Computed values

TaSi (P6₃/mmc, hexagonal), (0001)-oriented surface, thickness t = 9.8 Å | PBE | work function 4.7 eV
ThCr2Si2-type LaCo₂P₂, (101)-oriented surface, thickness t = 7.1 Å | PBEsol | work function 4.3 eV